Simulation summary

Task: estimate the HSE06 result for the (010) surface of Ba2In2Bi2P in C2/m (10.8 Å film) (remark: doubtful).
Answer: electronic density of states near the Fermi level (within about 0.2 eV) 0.248 states/eV per atom

Q: What does LDA give for the (10-11) surface of RuIr3 in P63/mmc (9.6 Å film)?
A: The calculated band gap Eg is 0.0 eV.

Q: What does PBEsol give for S substituting for Cl in Cs2HfF4Cl2 in C2/m (1 in 8)?
A: The calculated largest energy gap near the Fermi level is 4.129 eV and the calculated ε(lowest unoccupied) − ε(highest occupied) is 0.311 eV.

Q: What does r²SCAN give for La4PSeS2 in I-4m2?
A: The shear sound speed (polycrystalline) is 2.789 km s⁻¹ and the elastic Debye temperature θD is 308.4 K.

Q: What does LDA give for a Te_i^0 center in Y8ZnTe4Se3 in R-3m (32-atom cell, from the pure elements) (remark: doubtful: it includes the strain energy of another functional's geometry)?
A: The energy of formation is 0.0 eV.

Q: What does LAK give for W2Co3CuNi2 in C2?
A: The electronic density of states near the Fermi level (within about 0.4 eV) is 0.594 states/eV per atom.

Task: estimate the PBEsol result for the (100) surface of TiWCu in P4/nmm (6.3 Å film).
Answer: E_vac − EF 4.1 eV

Q: What does GAM give for a Sb_Mg center in magnesium sesquicarbide in Pnnm (1 in 12)?
A: The calculated largest energy gap near the Fermi level is 0.805 eV and the calculated ε(lowest unoccupied) − ε(highest occupied) is 0.000 eV.

Q: What does r²SCAN give for Ca3La2 in R-3m?
A: The electronic density of states near the Fermi level (within about 0.4 eV) is 1.274 states/eV per atom.

Q: What does N12 give for an Ir_Ti center in ilmenite-type zinc metatitanate in R-3 (12.5% Ir)?
A: The total magnetic moment per cell is 0.999 μB and the max. atomic spin moment ms is 0.575 μB.

Q: What does optB88-vdW give for ZrTi2MoGe2 in P4mm?
A: The electronic density of states near the Fermi level (within about 0.4 eV) is 0.701 states/eV per atom.

Q: What does r²SCAN give for the (10-10) surface of YAuIn in P-62m (19.8 Å film)?
A: The electronic density of states near the Fermi level (within about 0.2 eV) is 0.534 states/eV per atom.

Q: What does HSE06 give for the (101) surface of MgHf4In5 in P4/mmm (12.2 Å film)?
A: The E_vac − EF is 3.7 eV.

Task: estimate the AM05 result for TiVO4 in I-4m2 (remark: doubtful: it includes the strain energy of another functional's geometry).
Answer: mixing energy relative to TiO2 and VO2 in the I41/amd structure 21.97 meV per atom

Q: What does HSE06+D3(BJ) give for a S_Cl center (site 1 of 3) in Zr2BrCl5 in Amm2 (1 in 20)?
A: The calculated largest energy gap near the Fermi level is 1.026 eV.

Q: What does r²SCAN give for a V_Al^0 center (site 2 of 2) in La5InAl4 in P4/mmm (40-atom cell)?
A: The electronic density of states near the Fermi level (within about 0.4 eV) is 0.569 states/eV per atom.

Task: estimate the HSE06 result for a Sn_As center in Ga7AlP6As2 in Cmm2 (1 in 4) (remark: doubtful: it includes the strain energy of another functional's geometry).
Answer: ΔE_sub 1.6 eV

Task: estimate the PBEsol result for Sb substituting for Se (next to 2 Mn) in CsGdMnSe3 in Cmcm (1 in 18) (remark: not the ground state; doubtful).
Answer: ΔE_sub 2.4 eV

Q: What does DD-PBE0 give for Cd3ZnSe3Te in Pm?
A: The calculated largest energy gap near the Fermi level is 1.541 eV and the calculated ε(lowest unoccupied) − ε(highest occupied) is 1.541 eV.

Task: estimate the r²SCAN result for the (11-20) surface of ScAu2Zn2Ga in P-3m1 (6.7 Å film).
Answer: mean nearest-neighbor separation 2.698 Å, slab thickness d between the centres of the outermost atoms 4.945 Å and shortest nearest-neighbor distance 2.569 Å

Q: What does r2SCAN-L give for a Si_Ga center in Mg3GaSn4 in Pmmm (1 in 4)?
A: The electronic density of states near the Fermi level (within about 0.4 eV) is 0.439 states/eV per atom.

Task: estimate the PBEsol result for a (10-10)-oriented slab of ZrAuIn (about 12 Å thick (on the ordered crystal's own axes), with Cu for the outermost Au).
Answer: E_vac − EF 3.8 eV

Task: estimate the PET-OMat-S+D3(BJ) (machine-learned potential) result for Nb substituting for W (next to 6 S) in WSSe in P-6m2 (1 in 8).
Answer: ΔE_sub -1.1 eV

Task: estimate the rVV10 result for a 2D slab of AgHS in Aem2 (1 layer).
Answer: electron affinity χ 3.5 eV

Task: estimate the HSE06 result for a V_Zn^0 center (next to 6 Ga and 4 Zn) in LaZn5Ga7 in C2 (26-atom cell).
Answer: electronic density of states near the Fermi level (within about 0.4 eV) 0.298 states/eV per atom

Q: What does PBEsol give for the (001) surface of Cr4AlTe8 in F-43m (11.1 Å film)?
A: The magnetic moment per atom is 0.8 μB/atom.

Task: estimate the DD-r2SCANH result for a P_S center (site 2 of 5) in MgCd4S5 in Cm (1 in 15).
Answer: calculated ε(lowest unoccupied) − ε(highest occupied) 1.708 eV and max. atomic spin moment ms 0.316 μB

Q: What does r2SCAN+SOC give for a Cu_Ga^0 center (site 3 of 3) in ZrCu6Ga6 in C2/m (26-atom cell, from the pure elements) (remark: doubtful: it includes the strain energy of another functional's geometry)?
A: The energy of formation is 0.4 eV.

Q: What does PBEsol give for a (0001)-oriented slab of CoCu4 (about 10 Å thick ({111} on the underlying cubic axes), with Fe for the outermost Cu)?
A: The mean nearest-neighbor separation is 2.495 Å, the geometric thickness (center to center of the outermost atoms) is 8.297 Å and the distance from a substituted site to the nearest host atom in the film is 2.536 Å.

Task: estimate the r²SCAN result for Sn2Si6C7Ge in Cm.
Answer: lattice parameter a 22.43 Å, unit-cell parameter b 3.274 Å and cell parameter along the c axis 5.751 Å

Q: What does r2SCAN+D3(BJ) give for a 2D slab of Ni5SiSe2 in I4/mmm (2 layers)?
A: The electronic density of states near the Fermi level (within about 0.2 eV) is 0.548 states/eV per atom.

Task: estimate the r²SCAN result for the (010) surface of Pd2AsTe in P21/c (9.7 Å film).
Answer: surface energy 0.7 J/m2